Formula	Space group	System	Theory	Calculated smallest direct gap [eV]
CsLuO₂	P6₃/mmc	-	r2SCAN+D3(BJ)-ATM	3.372
Cs2ZnCl2Br2	I4/mmm	on the lattice of Cs2CdCl2Br2	r2SCAN0+SOC	5.284
Sr4SeS2Te	Pmmm	-	BEEF-vdW	2.269
BeCd₂SSe₂	P3m1	-	mTASK	1.650